DFT-r2SCAN gives Ti$_6$RuRh$_5$ intermetallic (#71) an average imaginary part of the interband relative permittivity (800–2500 nm) of 39.

DFT-r2SCAN gives Y$_2$CuAg$_3$ intermetallic (#99) an average imaginary part of the interband relative permittivity (800–2500 nm) of 15.

DFT-r2SCAN gives Sc$_2$NbRu$_5$Si$_2$ (scandium niobium ruthenium silicide) (#127) an average imaginary part of the interband relative permittivity (800–2500 nm) of 15.

DFT-r2SCAN predicts that MgSc$_4$C$_2$Te (#187) has an average imaginary part of the interband relative permittivity (800–2500 nm) of 30.

DFT-r2SCAN predicts that LaZn$_2$Al$_3$ intermetallic (#191) has an average imaginary part of the interband relative permittivity (800–2500 nm) of 40.

DFT-r2SCAN gives K (potassium) (#63) an average imaginary part of the interband relative permittivity (800–2500 nm) of 0.01.

DFT-r2SCAN gives TiZn$_2$Sn intermetallic (#123) an average imaginary part of the interband relative permittivity (800–2500 nm) of 17.

DFT-r2SCAN predicts that Ho3Ag3Ga8 (Immm) has an average imaginary part of the interband relative permittivity (800–2500 nm) of 39.

DFT-r2SCAN predicts that La$_2$Ru$_5$B$_4$ (lanthanum ruthenium boride) (#69) has an average imaginary part of the interband relative permittivity (800–2500 nm) of 43.

DFT-r2SCAN gives TbPdTl intermetallic (#189) an average imaginary part of the interband relative permittivity (800–2500 nm) of 29.

DFT-r2SCAN gives tetragonal AlPt$_3$ (#127) an average imaginary part of the interband relative permittivity (800–2500 nm) of 37.

DFT-r2SCAN gives Ti$_2$MoC$_2$ (titanium molybdenum carbide) (#12) an average imaginary part of the interband relative permittivity (800–2500 nm) of 36.